DFT results

compound; symmetry; case; method; remark; computed band gap [eV]; experimental value
C3H3P7S3; P-1, triclinic; -; HSE06+D3(BJ); -; 0.20; -
Cs4Ca4AsPSb2; Ama2; -; B3LYP; -; 2.64; -
C6H4N2S4; P21/c; -; PBEsol+D3(BJ); doubtful: the gap is so narrow that the bands may be crossed or inverted; 0.08; -
C2Cl4N3P; Cmcm; -; HSE06+D3; -; 4.95; -
Co10NiPtAl4; Imm2; -4.5% uniaxial strain along [100], other dimensions held; PBEsol; -; 0.00; -
LaPdCuCd; R3m, rhombohedral; -; r²SCAN+SOC; -; 0.00; -
rutile GeO2; P42/mnm, tetragonal; +0.5% uniaxial strain along [100]; LDA; -; 1.50; unstrained GeO2 (rutile, P42/mnm): band gap = 4.68 eV
Y6WS12; R-3, rhombohedral; -; HSE06; -; 1.30; -